According to PBEsol, La<sub>6</sub>GeTe<sub>3</sub>S<sub>2</sub> (No. 12) has a density of states within about 0.4 eV of the Fermi energy of 0.474 states/eV per atom. According to r2SCAN, the point defect v<sub>Mg</sub><sup>0</sup> (8-fold site) in ordered Mg<sub>0.75</sub>Zn<sub>0.25</sub>La (No. 123) (32-atom cell) has a density of states within about 0.4 eV of the Fermi energy of 1.037 states/eV per atom. According to r2SCAN+SOC, Te substituting for S in rock-salt ScS (Fm-3m) (1 in 16) has a density of states within about 0.4 eV of the Fermi energy of 0.542 states/eV per atom. According to r2SCAN, the point defect Sc<sub>Zr</sub> in Zr<sub>2</sub>MoB<sub>6</sub> (No. 191) (1 in 12) has a density of states within about 0.4 eV of the Fermi energy of 0.351 states/eV per atom. According to r2SCAN, the point defect Si<sub>Ge</sub> in CoNi<sub>5</sub>Ge<sub>2</sub> (No. 55) (1 in 8) has a density of states within about 0.4 eV of the Fermi energy of 0.539 states/eV per atom, a degree of spin polarisation around E<sub>F</sub> of -29.44 %, a total spin moment per cell of 6.802 μ_B and a largest single-site spin moment (m<sub>max</sub>) of 1.191 μ_B. At the PBEsol level, a neutral Si vacancy in Co6AlSi (P4/mmm) (32-atom cell) shows a density of states within about 0.4 eV of the Fermi energy of 1.247 states/eV per atom, a degree of spin polarisation around E<sub>F</sub> of -56.24 %, a total spin moment per cell of 28.47 μ_B and a largest single-site spin moment (m<sub>max</sub>) of 1.684 μ_B. According to r2SCAN+SOC, the point defect Pt<sub>Au</sub> (next to 9 Au and 3 Cu) in Au<sub>3</sub>Cu<sub>2</sub> (No. 166) (1 in 21) has a density of states within about 0.4 eV of the Fermi energy of 0.305 states/eV per atom. According to PBEsol, the point defect Sc<sub>Y</sub> (site 1 of 2) in LaY<sub>4</sub>In<sub>5</sub> (No. 123) (1 in 16) has a density of states within about 0.4 eV of the Fermi energy of 0.616 states/eV per atom. At the HSE06 level, Rh<sub>9</sub>BiP<sub>5</sub> (No. 1) (middle pair) shows a density of states within about 0.4 eV of the Fermi energy of 0.242 states/eV per atom. According to r2SCAN, a neutral Ba-on-La antisite in BaLaFeO4 (I4mm) (35-atom cell) has a density of states within about 0.4 eV of the Fermi energy of 0.102 states/eV per atom, a degree of spin polarisation around E<sub>F</sub> of 5.13 %, a total spin moment per cell of 23.71 μ_B and a largest single-site spin moment (m<sub>max</sub>) of 3.867 μ_B. According to HSE06+D3(BJ), YSb<sub>4</sub>Te<sub>7</sub> (No. 164) has a density of states within about 0.4 eV of the Fermi energy of 0.344 states/eV per atom. At the SCAN level, Pd<sub>9</sub>Sn<sub>2</sub>Pb (No. 164) shows a density of states within about 0.4 eV of the Fermi energy of 0.462 states/eV per atom. According to r2SCAN+SOC, the point defect K<sub>Sr</sub> in Ba<sub>2</sub>SrTaO<sub>6</sub> (No. 14) (1 in 4) has a density of states within about 0.4 eV of the Fermi energy of 1.051 states/eV per atom. According to r2SCAN, the point defect C<sub>N</sub> (site 2 of 6) in TaW<sub>4</sub>MoN<sub>6</sub> (No. 156) (1 in 24) has a density of states within about 0.4 eV of the Fermi energy of 0.639 states/eV per atom. According to optB88-vdW, the point defect S<sub>Zr</sub><sup>0</sup> in Hf<sub>2</sub>Zr<sub>2</sub>NbS<sub>10</sub> (No. 164) (45-atom cell) has a density of states within about 0.4 eV of the Fermi energy of 0.195 states/eV per atom. According to r2SCAN, the point defect v<sub>As</sub><sup>0</sup> (site 3 of 4) in Ga<sub>3</sub>BAs<sub>4</sub> (No. 156) (32-atom cell) has a density of states within about 0.4 eV of the Fermi energy of 0.088 states/eV per atom. According to SOGGA, CaY<sub>2</sub>Pd (No. 123) has a density of states within about 0.4 eV of the Fermi energy of 1.141 states/eV per atom. At the PBEsol level, Fe3Co (I4/mmm) shows a density of states within about 0.4 eV of the Fermi energy of 0.770 states/eV per atom, a degree of spin polarisation around E<sub>F</sub> of 8.71 % and a largest single-site spin moment (m<sub>max</sub>) of 2.582 μ_B. At the r2SCAN-L level, WPd<sub>2</sub> (No. 71) shows a density of states within about 0.4 eV of the Fermi energy of 0.559 states/eV per atom. At the r2SCAN level, the point defect Ti<sub>Ir</sub><sup>0</sup> (14-fold site) in Ti<sub>2</sub>FeIr<sub>2</sub>PdAl<sub>2</sub> (No. 115) (32-atom cell) (remark: doubtful) shows a density of states within about 0.4 eV of the Fermi energy of 0.423 states/eV per atom, a degree of spin polarisation around E<sub>F</sub> of 9.59 %, a total spin moment per cell of 3.762 μ_B and a largest single-site spin moment (m<sub>max</sub>) of 1.975 μ_B. At the HSE06 level, the point defect v<sub>Ca</sub><sup>0</sup> in CaZnSi (No. 194) (54-atom cell) (remark: doubtful) shows a density of states within about 0.4 eV of the Fermi energy of 0.154 states/eV per atom. At the PBEsol level, the point defect Si<sub>i</sub><sup>0</sup> in La<sub>2</sub>Ru<sub>5</sub>Si<sub>4</sub> (No. 69) (33-atom cell) (remark: doubtful: the average over energy may be far from the value at the Fermi level itself, and can even change the other way) shows a density of states within about 0.4 eV of the Fermi energy of 0.399 states/eV per atom. At the TASK level, La<sub>5</sub>Pb<sub>3</sub>Se (No. 193) shows a density of states within about 0.4 eV of the Fermi energy of 0.545 states/eV per atom. According to LDA, the point defect v<sub>Cu</sub><sup>0</sup> in MoCuAl<sub>4</sub> (No. 139) (24-atom cell) has a density of states within about 0.4 eV of the Fermi energy of 0.176 states/eV per atom.